Simulation summary

- wurtzite GaN (P6₃mc), Wᵢ defect, charge +3, spin 1/2, about Cs symmetry, nucleus: Ga with 4 N at 1.86 to 2.12 Å and 1 Ga at 2.48 Å, 3.29 Å from the atom with the most spin, mean of 2 alike: r2SCAN on HSE06 geometries quadrupole coupling eQVzz/h of ⁶⁹Ga -39.6 MHz, net spin on the atom (in its Voronoi cell) 0.008 electrons